First-principles data

| Formula | Space group | Case | Theory | Remark | Result |
|---|---|---|---|---|---|
| CsRbAu2Te2Se4 | C2 | - | DFT (PBEsol) | - | lowest optical phonon at the zone centre (negative if imaginary) 20.00 cm⁻¹ |
| LaFClI | R3m | -0.75% (0001) biaxial strain | HSE06+D3 | - | lowest optical phonon at the zone centre (negative if imaginary) 79.23 cm⁻¹ |
| Ti4S5Te3 | P3m1 | +2.4% uniaxial strain along [11-20] | rVV10 | - | lowest optical phonon at the zone centre (negative if imaginary) 13.78 cm⁻¹ |
| CrFe4Pt intermetallic | F-43m | - | DFT (PBEsol) | doubtful | lowest optical phonon at the zone centre (negative if imaginary) 137.2 cm⁻¹ |
| Ti2NiAl3 | R-3m | on the lattice of Ti2PdAl3 | DFT (PBEsol) | - | lowest optical phonon at the zone centre (negative if imaginary) 104.5 cm⁻¹ |
| MgCdSSe | Pmm2 | at 1.5 GPa | DFT (PBEsol) | - | lowest optical phonon at the zone centre (negative if imaginary) 58.16 cm⁻¹; mean lattice thermal conductivity at 300 K 6.984 W/(m K); mean lattice thermal conductivity at 300 K with a single isotope of each element 7.177 W/(m K) |
| Sr2GaSn intermetallic | Amm2 | - | DFT (PBEsol) | - | lowest optical phonon at the zone centre (negative if imaginary) 83.03 cm⁻¹ |
| Pt3Zn | I4/mmm | - | hybrid DFT (HSE06) | - | lowest optical phonon at the zone centre (negative if imaginary) 74.42 cm⁻¹ |
| MnRh4 intermetallic | I4/m | - | DFT (PBEsol) | not the ground state | lowest optical phonon at the zone centre (negative if imaginary) 155.9 cm⁻¹ |
| Ti4W intermetallic | R-3m | - | DFT (r2SCAN) | - | lowest optical phonon at the zone centre (negative if imaginary) 41.40 cm⁻¹ |
| ordered Mg0.25Zn0.75Te | R3m | - | DFT (r2SCAN) | - | lowest optical phonon at the zone centre (negative if imaginary) 31.99 cm⁻¹ |
| Ta2Nb2VN5 (tantalum niobium vanadium nitride) | P3m1 | - | DFT (PBEsol) | - | lowest optical phonon at the zone centre (negative if imaginary) 93.18 cm⁻¹ |
| SrW2O6 (strontium tungsten oxide) | C2/m | - | hybrid DFT (HSE06) | - | lowest optical phonon at the zone centre (negative if imaginary) 109.8 cm⁻¹ |
| CoPdPt2N (cobalt palladium platinum nitride) | P4/mmm | - | DFT (PBEsol) | - | lowest optical phonon at the zone centre (negative if imaginary) -132.8 cm⁻¹ |
| Rb2Na2STe | P4mm | - | PET-OMat-S (machine-learned potential) | - | lowest optical phonon at the zone centre (negative if imaginary) 46.55 cm⁻¹ |
| Zr2Zn2GaAl | P-6m2 | - | PET-OMAD-S (machine-learned potential) | - | lowest optical phonon at the zone centre (negative if imaginary) 25.59 cm⁻¹ |
| TiPt5 | Cmmm | - | DFT (PBEsol) | - | lowest optical phonon at the zone centre (negative if imaginary) 97.10 cm⁻¹ |
| SnGe6C | P3m1 | +1.5% axial strain in the [0001] direction | DFT (r2SCAN) | - | lowest optical phonon at the zone centre (negative if imaginary) 46.13 cm⁻¹ |
| CaZn2As2 (calcium zinc arsenide) | P-3m1 | - | DFT (LDA) | - | lowest optical phonon at the zone centre (negative if imaginary) 64.81 cm⁻¹ |
| BaMg6In2 intermetallic | P4/mmm | - | hybrid DFT (HSE06) | - | lowest optical phonon at the zone centre (negative if imaginary) 63.11 cm⁻¹ |
| Al3Cu2 intermetallic | I4/mmm | at 4 GPa | DFT (PBEsol) | - | lowest optical phonon at the zone centre (negative if imaginary) 103.6 cm⁻¹ |
| Sr4ZnIn | P4/mmm | - | AM05 | - | lowest optical phonon at the zone centre (negative if imaginary) 41.52 cm⁻¹ |
| Pb3HgS4 (lead mercury sulfide) | P4/mmm | - | DFT (r2SCAN) | - | lowest optical phonon at the zone centre (negative if imaginary) -45.98 cm⁻¹ |
| SrZrCu2Zn2 intermetallic | P-3m1 | - | DFT (PBEsol) | - | lowest optical phonon at the zone centre (negative if imaginary) 73.68 cm⁻¹; resistivity from phonons at 300 K (in the basal plane) 21.96 μΩ cm; resistivity from phonons at 300 K (along c) 138.4 μΩ cm; electron-phonon coupling constant λ 0.449; electrons' mean free path at 300 K 4.859 nm |